Calculated properties

At the DFT-r2SCAN level, a substitutional Ge impurity at the Si site (GeSi) in beta-Si3N4 (charge 0, atom: N with 2 Si at 1.72 Å and 1 Ge at 1.82 Å, 1.8 Å from the defect) shows a Bader charge of N (ground state) of -2.10 e and a change in the Bader charge of N (from the perfect crystal) of 0.23 e.